First-principles data

## double perovskite Ba2MnWO6
HSE06 results
calculated smallest valence-to-conduction band separation at the same k-point: 3.28 eV
calculated E_g^SOC: 3.25 eV

## sodium calcium nickel fluoride Na2CaNiF6 (P21/c)
HSE06 results
calculated smallest valence-to-conduction band separation at the same k-point: 6.59 eV

## barium cadmium americium oxide Ba2CdAmO6 (Fm-3m)
HSE06 results
calculated smallest valence-to-conduction band separation at the same k-point: 2.41 eV

## SrCu(CO3)2 (P-1)
r2SCAN results
calculated smallest valence-to-conduction band separation at the same k-point: 1.91 eV

## TlCu2(SeO3)2 (P-1)
HSE06 results
calculated smallest valence-to-conduction band separation at the same k-point: 0.44 eV

## barium europium silicide BaEuSi (Pnma)
HSE06 results
calculated smallest valence-to-conduction band separation at the same k-point: 0.14 eV

## Mn2Ge3O8 (C2/m)
HSE06 results
calculated smallest valence-to-conduction band separation at the same k-point: 3.32 eV

## Ba6Er2Ga4O15 (P2/c)
HSE06 results
remark: 4f levels left out
calculated smallest valence-to-conduction band separation at the same k-point: 5.24 eV

## molybdenum chloride MoCl3 (P-31c)
HSE06 results
calculated smallest valence-to-conduction band separation at the same k-point: 3.68 eV

## BaLaMnSnO6 (Cm)
HSE06 results
calculated smallest valence-to-conduction band separation at the same k-point: 2.69 eV
calculated E_g^SOC: 2.11 eV

## In(SeO3)(OH) (P-1)
HSE06 results
calculated smallest valence-to-conduction band separation at the same k-point: 5.17 eV
calculated E_g^SOC: 5.17 eV

## calcium aluminum oxide Ca2Al2O5 (Fmmm)
GW (G₀W₀@r2SCAN) results
calculated smallest valence-to-conduction band separation at the same k-point: 6.29 eV
quasiparticle renormalization factor Z at the VBM: 0.80
Z_CBM: 0.86

## rubidium strontium vanadium bromide RbSrVBr6 (P-31c)
HSE06 results
calculated smallest valence-to-conduction band separation at the same k-point: 2.90 eV

## Bi2TiO5 (Cmcm)
HSE06 results
calculated smallest valence-to-conduction band separation at the same k-point: 2.89 eV
calculated E_g^SOC: 2.58 eV
calculated minimum direct band gap with spin-orbit coupling: 2.75 eV

## SbNS (P21/c)
HSE06 results
calculated smallest valence-to-conduction band separation at the same k-point: 2.34 eV
calculated E_g^SOC: 1.82 eV
calculated minimum direct band gap with spin-orbit coupling: 2.29 eV

## lithium strontium yttrium sulfide LiSrYS3 (C2/m)
HSE06 results
calculated smallest valence-to-conduction band separation at the same k-point: 2.78 eV
calculated E_g^SOC: 2.61 eV

## Cs3(B12H12)I (R-3m)
HSE06 results
calculated smallest valence-to-conduction band separation at the same k-point: 5.69 eV
calculated E_g^SOC: 5.41 eV
calculated minimum direct band gap with spin-orbit coupling: 5.41 eV

## C8H12O6P2 (P21/c)
HSE06 results
calculated smallest valence-to-conduction band separation at the same k-point: 5.54 eV
calculated E_g^SOC: 5.51 eV

## potassium cadmium fluoride K2Cd3F8 (C2/m)
HSE06 results
calculated smallest valence-to-conduction band separation at the same k-point: 5.98 eV
calculated E_g^SOC: 5.82 eV

## Li4VCl6F (R3m)
HSE06 results
calculated smallest valence-to-conduction band separation at the same k-point: 3.11 eV

## NaAg3Br4 (I-42m)
HSE06 results
calculated smallest valence-to-conduction band separation at the same k-point: 2.96 eV
calculated E_g^SOC: 2.91 eV

## Sr2ZnSbAs (P21/m)
HSE06 results
calculated smallest valence-to-conduction band separation at the same k-point: 1.12 eV
calculated E_g^SOC: 0.87 eV
calculated minimum direct band gap with spin-orbit coupling: 1.07 eV

## Ra2OsO5(OH) (Cm)
HSE06 results
calculated smallest valence-to-conduction band separation at the same k-point: 1.45 eV

## MgScO(BO3) (Pnma)
HSE06 results
calculated smallest valence-to-conduction band separation at the same k-point: 6.42 eV
calculated E_g^SOC: 6.42 eV